Simulation summary

* TiZnAl5As7 (space group P1): r2SCAN+rVV10 ΔEf -0.52 eV/atom
* rhombohedral CaHfO3 (space group R-3, No. 148): r2SCAN ΔEf -3.62 eV/atom [lab value: CaHfO3 (Pnma): formation enthalpy = -433 kcal/mol (298 K)]
* orthorhombic Tl2TiNb12O33 (space group Cmmm, No. 65): r2SCAN ΔEf -2.79 eV/atom
* cubic Ag2Te (space group Fd-3m, No. 227): r2SCAN+rVV10 ΔEf 0.08 eV/atom [lab value: Ag2Te (P21/c): formation enthalpy = -37.2 kJ/mol, or -0.129 eV/atom (298 K)]
* monoclinic GaSbO4 (space group P21/c, No. 14): r2SCAN ΔEf -1.79 eV/atom
* monoclinic BiCuO2 (space group P21/m, No. 11): r2SCAN+U+rVV10 ΔEf -1.05 eV/atom
* Ti7MoN8 (space group P-43m): r2SCAN ΔEf -1.73 eV/atom
* AgAl27Sn14Te14 (space group P1): HSEsol ΔEf -0.14 eV/atom
* monoclinic Sn2Se3S (space group C2, No. 5): r2SCAN+rVV10 ΔEf -0.38 eV/atom
* hexagonal YSc2 (space group P6/mmm, No. 191): r2SCAN ΔEf 0.09 eV/atom
* tetragonal CdInAlSnN4 (space group I-4, No. 82): r2SCAN ΔEf -0.34 eV/atom
* cubic SrVO3 (space group Pm-3m): r2SCAN+rVV10 ΔEf -3.11 eV/atom
* BeAlCrO4 (space group P4122): r2SCAN ΔEf -2.85 eV/atom
* SrBi2O4 (space group P21/m): r2SCAN+rVV10 ΔEf -1.82 eV/atom
* monoclinic InSbSe (space group Pm, No. 6): r2SCAN+rVV10 ΔEf -0.41 eV/atom
* tetragonal RbGaTe2 (space group I-42d, No. 122): PBEsol ΔEf -0.64 eV/atom
* hcp Mg: PBEsol ΔEf 0.00 eV/atom
* tetragonal CsSc4FeOsTe2 (space group P4/mmm, No. 123): r2SCAN ΔEf -0.82 eV/atom
* trigonal PrAl2Si2 (space group P-3m1, No. 164): r2SCAN ΔEf -0.43 eV/atom
* rhombohedral Ba4SrH4(CN2)3 (space group R-3m, No. 166): r2SCAN ΔEf -0.82 eV/atom
* triclinic Li7Sr8Mg3Ga8Al14N31 (space group P1, No. 1): r2SCAN ΔEf -1.08 eV/atom
* hexagonal LaSiO3F (space group P-62c, No. 190): r2SCAN ΔEf -3.64 eV/atom
* orthorhombic Fe2Mo3O12: r2SCAN+U ΔEf -1.85 eV/atom [lab value: Fe2Mo3O12 (P21/c): formation enthalpy = -702 kcal/mol (298 K)]
* Ca2Zr3O8 (space group C2/m): r2SCAN0 ΔEf -3.63 eV/atom
* rhombohedral Sr3La(BO3)3 (space group R-3, No. 148): HSE06 ΔEf -3.00 eV/atom
* orthorhombic Ba3Pb2(BO3)3Br (space group C2221, No. 20): r2SCAN+rVV10 ΔEf -2.61 eV/atom
* ScGa3 (space group I4/mmm): r2SCAN ΔEf -0.48 eV/atom
* rhombohedral Ge (space group R-3m, No. 166): r2SCAN+rVV10 ΔEf 0.04 eV/atom
* trigonal Ni6Ga2O9 (space group P-31m, No. 162): HSE06 ΔEf -1.57 eV/atom
* cinnabar-type HgSe (space group P3121, No. 152): r2SCAN+rVV10 ΔEf -0.25 eV/atom [lab value: HgSe (F-43m): formation enthalpy = -10.35 kcal/mol (298 K)]
* monoclinic HfVTe4 (space group P2/m, No. 10): r2SCAN+rVV10 ΔEf -0.70 eV/atom
* rhombohedral Ac4FeAl3O12 (space group R-3m, No. 166): r2SCAN+U ΔEf -3.47 eV/atom